First-principles data

single Sn impurity atom in glassy SiO₂ with 1 OH group to 6 Si, net charge +2, mean of per-cell minimum-energy sites / r²SCAN (remark: this method missed its lab check; the glass is a bond-switching model) / nearest-neighbour distance from Sn 2.27 angstrom
Se diffusion along the Σ5 (210)[001] symmetric tilt grain boundary in fcc Ag / PBEsol (remark: the same calculation in r2SCAN missed its lab check) / energy difference between the substitutional Se–vacancy pair on Ag sites and the most stable state of Se there 0.17 eV
AlN with 4.17% cation-site Fe doping in the layered-hexagonal (h-BN-type) phase, layers held planar, zero external stress, random alloy modelled by one Al₄₆Fe₂N₄₈ SQS / PBEsol (remark: not checked against measurements) / relative energy (wurtzite phase = 0) 181.3 meV per formula unit
initially clean Ru(101̄0) after adsorption of 2.2 I atoms per nm², cell area 0.92 nm² / r2SCAN+rVV10 (remark: r2SCAN+rVV10's magnetism here may be an artefact; this method missed its lab check on level shifts) / work function 4.82 eV / shift in work function (ΔΦ) caused by the surface modification -0.04 eV
a-In–Ga–Zn–O with cation ratio In:Ga:Zn = 5:1:3, In atom (bonded to 5 O at 2.14 to 2.16 Å), quenched, defect-free, sample ID 5 / r2SCAN with semicore states (remark: such values missed their lab check, which had only other elements; a learned potential made the glass) / ¹¹⁵In quadrupolar coupling constant C_Q 280 MHz
gaseous Mo(CF3)Cl5, name: pentachloro(trifluoromethyl)molybdenum / binary-encounter-Bethe (BEB) theory on G0W0 levels//ωB97X-D3(BJ) (remark: not checked against measurements) / Maxwellian electron-impact ionization rate coefficient at T_e = 2 eV 4.3e-16 m³/s / Maxwellian electron-impact ionization rate coefficient at T_e = 3 eV 4.2e-15 m³/s / Maxwellian electron-impact ionization rate coefficient at T_e = 5 eV 3.1e-14 m³/s / Maxwellian electron-impact ionization rate coefficient at T_e = 10 eV 1.7e-13 m³/s
the gas-phase protolysis Ni(CH2CHCH2)Cp + H2O2 → Ni(OOH)Cp + CH3CHCH2 / ωB97M-V//ωB97X-D3(BJ) (remark: this method missed its lab check on activation energies) / transition-state enthalpy relative to the separated reactants at 298 K for the triplet pathway 59.1 kJ mol⁻¹
boron arsenide (F4̄3m, #216), (111)[112̄] shear at a constant hydrostatic pressure of 8 GPa, other stress components relaxed, stress and strain relative to the hydrostatic state / r²SCAN / lowest vibrational frequency of a small supercell strained 35% in shear (rigid translations removed, imaginary shown as negative) 3.96 THz